Computed values

Calculations on the band of the antisymmetric C-H stretch of CH2 bonded to C and Ir (one mode per cell) at the reacting site after the step Pt(MeCp)Me3 → C9H15Pt* + H* (Pt(MeCp)Me3 dissociates at a C-H bond of the ring's methyl) on Ir(111) with 0.25 ML of O in fcc hollows, (2×2) (cell covering 1.0 square nanometres) with r2SCAN+rVV10 (remark: such values missed their lab check in r2SCAN+rVV10; the product may have lower forms) yield a harmonic wavenumber of 3102 cm-1, an anharmonic wavenumber (Morse estimate) of 2968 cm-1 and a harmonic wavenumber with D in place of H of 2302 cm-1.

Calculations on the band of the Si-N stretch of NH2 bonded to Si (one mode per cell) at the reacting site after the step N-H* + N-HfCl3* → (N)2HfCl2* + HCl (earlier: HfCl4 binds at N-H and loses Cl as HCl) on β-Si3N4(0001) with 6.0 NH2 and 6.0 NH per nm² (1.5 nm² cell) with r2SCAN+rVV10 (remark: such values missed their lab check in r2SCAN+rVV10; the product may have lower forms) yield a harmonic wavenumber of 904 cm-1 and a harmonic wavenumber with D in place of H of 848 cm-1.